First-principles data

When CsV2HS2 [Cmcm] is calculated with r2SCAN+rVV10, the heat of formation is -0.68 eV per atom.
When La2Al2I [No. 194] is calculated with DFT (PBE), the heat of formation is -0.79 eV per atom.
When RbSnBSe3 [Cm] is calculated with r2SCAN+rVV10, the heat of formation is -0.58 eV per atom.
We ran r2SCAN+U on RbMo2F7 [No. 225] and found that its heat of formation is -2.58 eV per atom.
When InAlTe3 [No. 9] is calculated with HSEsol, the heat of formation is -0.47 eV per atom.
We ran DFT (r2SCAN) on CaMg4O5 [No. 166] and found that its heat of formation is -2.96 eV per atom.
When LiCu3TiS4 [No. 42] is calculated with r2SCAN+rVV10, the heat of formation is -0.93 eV per atom.
When lutetium oxide bromide (LuOBr) [No. 166] is calculated with DFT (PBE), the heat of formation is -2.84 eV per atom.
When D019 Fe3Sn [No. 194] is calculated with DFT (PBE), the heat of formation is 0.05 eV per atom.
We ran DFT (r2SCAN) on KNa2NbO4 [No. 7] and found that its heat of formation is -2.37 eV per atom.
When Ba3Sr2Fe3O12 [No. 1] is calculated with r2SCAN+U, the heat of formation is -2.26 eV per atom.
When Gd2NHCl2 [No. 49] is calculated with DFT (PBE), the heat of formation is -1.73 eV per atom.
When inverse perovskite Ti3InN is calculated with DFT (PBE), the heat of formation is -0.86 eV per atom.
When NaSbTeSe [No. 160] is calculated with HSE06+D3, the heat of formation is -0.61 eV per atom.
When Sc3Pt4Si4 [No. 71] is calculated with DFT (PBEsol), the heat of formation is -1.15 eV per atom.
When copper(II) orthovanadate (Cu3V2O8) [No. 2] is calculated with DFT (r2SCAN), the heat of formation is -1.69 eV per atom.